Simulation summary

CCSD(T)//PBE0-D3(BJ) run on gas-phase reaction Si2Cl6 + NH3 → Si(SiCl3)Cl2(NH2) + HCl finished: reaction enthalpy at 298 K = 19.1 kJ/mol